gas-phase dissociative ionization e⁻ + Ta(NtBu)H → Ta(NtBu) + H⁺ + 2 e⁻
functional: CCSD(T)//ωB97X-D3(BJ)
remark: not checked against measurements; a ground state's spin is unsure; lacks the spin-orbit correction
thermochemical threshold at 0 K: 16.20 eV

antipolar orthorhombic (Pbca) ZrO2 with uncompensated vacancies on 1.56% of the O sites, stress-free, Zr32O63 cell
functional: PBEsol
remark: not checked against measurements
calculated VBM–CBM gap (counting any defect levels): 1.30 eV

InP (space group F-43m), in shear on (110) along [001], other stresses relaxed
functional: r2SCAN
stored elastic energy under 21% shear deformation: 167.7 meV per atom
stored elastic energy under 24.5% shear deformation: 232.9 meV per atom
stored elastic energy under 26.2% shear deformation: 275.0 meV per atom
stored elastic energy under 27.1% shear deformation: 296.8 meV per atom
stored elastic energy under 28% shear deformation: 335.7 meV per atom

O dangling bond (backed by two Hf) near the interface of amorphous HfO2 on monolayer WSe2, 1.6 Å into the amorphous HfO2 from interface 1
functional: TASK
remark: one site in one model; shallow levels aren't counted
most stable charge state from VBM to CBM of ML WSe2: -1 e

molecular N2 at an interstitial site in a-In-Zn-O (In:Zn atomic ratio 1:1), at a site beside a void where it rests at charge 0 as an N2 molecule, with N bonded to In at 2.34 Å, and N bonded to In at 2.52 Å, Fermi level at the conduction band minimum, against N2 gas
functional: HISS
remark: a learned potential made the glass; not checked against measurements; without dispersion; one site in one model
E_f (q = 0): 1.89 eV

bixbyite In2O3 (space group Ia-3), Li interstitial (Li_i)
functional: DD-RSH-CAM + a hydrogenic model with r2SCAN's band mass
remark: a lower state may be missing; the host's gap may be too wide; this method missed its lab check
donor level (0/+) above E_v: 3.65 eV
donor ionization energy (0/+): 0.03 eV

Ir (space group Fm-3m), in biaxial tension in (110), equal strains in the plane, free along its normal
functional: r2SCAN
remark: past the first instability in r2SCAN
E_strain at 8% biaxial strain: 363.3 meV per atom
E_strain at 10% biaxial strain: 531.5 meV per atom
E_strain at 12% biaxial strain: 715.4 meV per atom
E_strain at 14% biaxial strain: 908.2 meV per atom
E_strain at 16% biaxial strain: 1102.3 meV per atom
E_strain at 18% biaxial strain: 1291.9 meV per atom

ZrSiO4 (space group I41/amd), Y on Zr's site, in its lowest form at each charge
functional: HSE06
remark: the supercell may bias an open shell's anisotropy; not checked against measurements
defect level E(0/-1) − E_v, hydrostatic strain with ΔV/V₀ = -1.5%: 0.262 eV
defect level E(0/-1) − E_v, hydrostatic strain with ΔV/V₀ = +1.5%: 0.296 eV
Fermi level above E_V at which the stable charge state changes between 0 and -1, with -2% biaxial strain in the (001) plane: 0.312 eV
Fermi level above E_V at which the stable charge state changes between 0 and -1, with +2% biaxial strain in the (001) plane: 0.240 eV
ε(0/-1) − E_VBM for the lowest-energy orientation under [100] uniaxial stress at -1% strain: 0.293 eV
ε(0/-1) − E_VBM for the lowest-energy orientation under [100] uniaxial stress at +1% strain: 0.277 eV

bimolecular gas-phase addition step HCHO + MoO2F2 → Mo(HCOO)(OH)F2
functional: CCSD(T)//ωB97X-D3(BJ)
remark: not checked against measurements; its basis overbinds saddles with such heavy atoms, so the barrier is probably too low
enthalpy of the activated complex at 298 K relative to the separated-reactant asymptote (triplet route, elementary step 2 of 2): 293.2 kJ/mol

alpha-quartz SiO2 (space group P3221), Ga on Si's site, charge 0, spin 1/2, about C1 symmetry, nucleus: O with 2 Si at 1.59 to 1.63 Å, 2.54 Å from the atom with the most spin
functional: r2SCAN on HSE06 geometries
remark: HSE06, which gave the structure, may spread the hole too far; in a test radical the isotropic part was over 25% off the all-electron value
a_iso(¹⁷O): -7.98 MHz
¹⁷O anisotropic HFCC A_aniso (A∥ = A_iso + 2A_aniso): -16.0 MHz

α-Ga2O3 (space group R-3c), Fe interstitial (Fe_i), in the growth that favours it most, with chemical potentials relative to the elements of 0 eV for Fe
functional: r2SCAN with HSE06 band edges
remark: a lower state may be missing; an unsure finite-size correction; not checked against measurements
energy of formation for net charge +4 with the electron chemical potential at the VBM: -7.21 eV
energy of formation for net charge +3 with the electron chemical potential at the VBM: -6.00 eV
defect formation energy at mid-gap: 0.96 eV

pristine (001) facet of monoclinic-phase HfO2, ordered monolayer of the thiol C11H24OS (R-SH → RS* + H*, R = 11-hydroxyundecyl, H* on a surface anion), 3.79 molecules per nm², 1 per cell
functional: r2SCAN+rVV10 on rev-vdW-DF2 geometries
remark: not checked against measurements
energy change per molecule on reaction of the gas with the uncoated surface (negative if energy is released): -2.77 eV

gaseous SnH2(NH2), name: amidodihydridotin
functional: ωB97X-D3(BJ)
Hirshfeld atomic charge of Sn: 0.32 e
Hirshfeld charge on each terminal H atom bonded to the central Sn: -0.09 e
net Hirshfeld charge on the amido (NH2) group: -0.14 e
Hirshfeld spin on Sn: 0.68
integrated spin density per monoatomic H ligand of the central Sn (Hirshfeld partitioning): 0.08
Hirshfeld spin population of the amido group: 0.16

reaction Ru(Me-amd)* → Ru* + Me-amd* on Ru(10-15), Me-amd: N,N'-dimethylacetamidinate
functional: optB88-vdW//rev-vdW-DF2
remark: the same calculation in rev-vdW-DF2 missed its lab check; no saddle was found on the path
ΔE_max of the proposed path vs. adsorbed reactant: 0.22 eV

antipolar Pbca-ZrO2 with 25% of the host cations replaced by tin, stress-free, one quasi-random Zr24Sn8O64 cell
functional: r2SCAN+rVV10
remark: not checked against measurements
energy above the polar orthorhombic phase (Pca2_1): -4.0 meV per formula unit

amorphous Si3N4 with 4.3 NH2 and 4.3 NH per nm², reaction [C6H5S]* + Ru(tmm)(CO)3 → [C6H5S]Ru(tmm)(CO)2* + CO (Ru(tmm)(CO)3 = tricarbonyl(trimethylenemethane)ruthenium) at a full inhibitor layer of benzenethiol (bound by PhSH + NH2* → C6H5S* + NH3; 3.4 per nm²), 1.16 nm² cell
functional: r2SCAN+rVV10
remark: an unconfirmed saddle; one patch of a glass that a learned potential made; the slab has a lower form
Bader charge of the reacting S atom at the transition state: -0.68 e
Bader charge of the reacting Ru atom at the transition state: 0.85 e
Bader charge of the reacting C atom at the transition state: 1.12 e